First-principles data

Compound & Space group & Case & Theory & Remark & Result \\
\hline
N dangling bond (backed by two Si) with added H near the interface of SiO2 on Si3N4 (model 2) & - & 5.1 Å into the a-Si$_{3}$N$_{4}$ from interface 1 & HISS & one site in one model; a lower structure may be missing; not checked against measurements & passivation reaction energy (negative if exothermic) exchanging atoms with H2 molecules (Fermi level at mid-gap of amorphous Si3N4) -1.74 eV \\
SiCl$_{2}$(ads) → SiCl(ads) + Cl(ads) on Mo$_{3}$Si(110) (Si termination, F precoverage 14.8 nm⁻²) & - & in-plane cell area 1.35 nm² & harmonic transition-state theory on rev-vdW-DF2 & this method missed its lab check on clean surfaces' barriers; the layer has a lower arrangement that the search missed; the barrier may be too high, as the path starts above the reactants' lowest state; the surface itself rearranges; counts from the reactant's rearranged layer; the top may be too high, as its layer is in a higher form than the reactant's; may include a further rebuilding of the surface; any barrier to entering the layer is left out; only an estimate, as no saddle converged & log10 of the reaction probability per collision from the gas (300 °C, if the layer doesn't block it) -3.2 \\
Pca2_1 Hf$_{0.5}$Zr$_{0.5}$O$_{2}$ (011) slab in vacuum (8 cation layers) & - & polar c axis, alternating Hf/Zr planes, 1 × (O → NH) per 37 Å² surface cell on each side & r2SCAN+rVV10 & not checked against measurements; it may have no barrier to the lower form; only metastable & change from the bulk in the spacing between cation layers 1 and 2 (counted from the polarization's positive face) -21.9 %; change from the bulk in the spacing between cation layers 2 and 3 (counted from the polarization's positive face) 11.9 %; change from the bulk in the spacing between cation layers 3 and 4 (counted from the polarization's positive face) -2.8 %; change from the bulk in the spacing between cation layers 4 and 5 (counted from the polarization's positive face) 12.5 %; change from the bulk in the spacing between cation layers 5 and 6 (counted from the polarization's positive face) -12.8 %; change from the bulk in the spacing between cation layers 6 and 7 (counted from the polarization's positive face) 8.1 % \\
Ru(CO)4 adsorbed on Al-terminated RuAl(100) precovered with 7.4 CO per nm² & - & 1.07 nm² cell & rev-vdW-DF2 & an adsorbed state may be short-lived & shortest bond from adsorbate Ru to surface Al 2.80 Å; shortest bond from adsorbate C to surface Al 2.11 Å; longest Ru-C bond length within the adsorbate 2.05 Å; longest C-O bond length within the adsorbate 1.18 Å \\
amorphous In-Ga-Zn oxide (In:Ga:Zn = 2:3:1) & - & Ga atom (bonded to 4 O; 2.28 Å from the defect) at an O vacancy (charge +2; the missing O was bonded to 1 In, 2 Ga and 1 Zn; nearest metals Zn at 2.2 Å, Ga at 2.3 Å, Ga at 2.3 Å, In at 2.5 Å and Ga at 3.3 Å) & r²SCAN & such values missed their lab check; a learned potential made the glass; includes a lasting rearrangement of the glass & quadrupole coupling C_Q of ⁷¹Ga -16.7 MHz; field-gradient asymmetry η 0.10 \\
a-GaZnO (Ga:Zn = 1:5) & - & O atom (bonded to 4 Zn; 2.90 Å from the defect) at interstitial H (charge -1; as a hydroxyl; nearest metals Zn at 2.2 Å, Zn at 2.3 Å, Zn at 2.3 Å, Zn at 2.4 Å and Zn at 2.5 Å) & r²SCAN & not checked against measurements; a learned potential made the glass; it may ionize in a larger cell; metals trap two of the electrons, and in HSE06 such forms are almost never as stable as charge +1; without the cell's charged background, about 0.2 eV higher per unit of positive charge; with the core hole its sign may differ & initial-state O 1s binding-energy shift (relative to its element's mean in the defect-free film) -0.54 eV; initial-state O 1s binding-energy shift (relative to the same atom without the defect) -0.30 eV \\
wurtzite AlN & P6$_{3}$mc & nearest-neighbor $\mathrm{O_{N}}$–$\mathrm{Li_{Al}}$ pair, charge 0, spin 1/2, about Cs symmetry, nucleus: N with 3 Al at 1.82 to 1.85 Å and 1 Li at 1.92 Å, 3.31 Å from the atom with the most spin, mean of 2 alike & r2SCAN on HSE06 geometries & - & net spin on the atom (in its Voronoi cell) 0.064 electrons \\
reaction Mo(C6H6)2(g) + 3 SiH2Cl2(g) → MoSi2(s) + 2 C6H6(g) + SiCl2(g) + H2(g) + 4 HCl(g) & - & - & r2SCAN+rVV10//rev-vdW-DF2 & this method missed its lab check, putting depositions too far uphill & electronic reaction energy 1.78 eV; reaction free energy with each gas at 1 bar (200 °C) -0.84 eV; reaction free energy with each gas at 1 bar (300 °C) -1.36 eV; reaction free energy with each gas at 1 bar (400 °C) -1.87 eV \\